Calculated properties

| crystal | system | method | remark | electron barrier (interface that the polarization points away from) [eV] | electron barrier (interface that the polarization points toward) [eV] | hole barrier (interface that the polarization points away from) [eV] | hole barrier (interface that the polarization points toward) [eV] |
|---|---|---|---|---|---|---|---|
| (001)-oriented polar orthorhombic Hf0.5Zr0.5O2 (space group Pca2_1) between short-circuited titanium-terminated TiN(111) electrodes | 8 cation planes thick, ordered alloy, rock-salt TiN strained to fit the film, abrupt single-domain model, polarization counted from cubic fluorite, with Ta in place of all the outermost cations and 1/2 O added for each outermost cation at its top interface, polarized away from the top interface | spin-polarized r2SCAN+rVV10 on geometries relaxed without spin | the same calculation in HSE06 missed its lab check; the film became distorted at an interface | 1.30 | 0.37 | 3.27 | 4.21 |